Calculated properties

CH3CH(CH3)NH2 adsorbed on Ni/Si-terminated NiSi(010) (axes b < a < c) was studied in rev-vdW-DF2 (remark: this method missed its lab check on binding energies), where its harmonic Gibbs free energy of adsorption at 10 Pa and 200 °C equals -0.22 eV, its harmonic Gibbs free energy of adsorption at 10 Pa and 300 °C equals 0.04 eV and its harmonic Gibbs free energy of adsorption at 10 Pa and 400 °C equals 0.29 eV.
the aqueous equilibrium [Y(OH)(H2O)7]²⁺ ⇌ [Y(OH)2(H2O)5]⁺ + H2O + H⁺ was studied in ωB97M-V/SMD//B3LYP-D4 with 12 explicit outer waters (remark: this method missed its lab check; the method's mean absolute error on like measurements is 1.6 log units), where its pK_a at 25 °C equals 9.7 and its ΔrG° at 25 °C equals 55.2 kJ/mol.
Within DFT-HSE06, a carbon dangling bond (three silicon neighbors) with added fluorine near the interface between SiO2 and the polar faces of 4H-SiC (model 3) (0.9 Å from the SiO2/4H-SiC(000-1) C-face interface (interface 2), on the 4H-SiC side) (remark: one site in one model) is found to have a total spin magnetic moment (q = -1) of 1 Bohr magnetons, a shortest bond length of the F atom, to C, charge state -1 of 1.426 Å, an IAO-based partial atomic charge on F at total charge -1 of -0.32 e and a largest Hirshfeld-projected spin on any one atom, an C atom, charge state -1 of 0.49 Bohr magnetons.
An O atom (bonded to 2 In, 1 Ga and 1 Zn; 3.22 Å from the defect) at interstitial H (charge +1; as a hydroxyl; nearest metals In at 2.6 Å, In at 2.7 Å, Ga at 3.0 Å, Ga at 3.0 Å and Zn at 3.4 Å) in amorphous InGaZnO4 was studied in HSE06 on r2SCAN geometries (remark: such values missed their lab check; a learned potential made the glass), where its ¹⁷O NMR quadrupolar coupling parameter C_Q equals 2.89 MHz.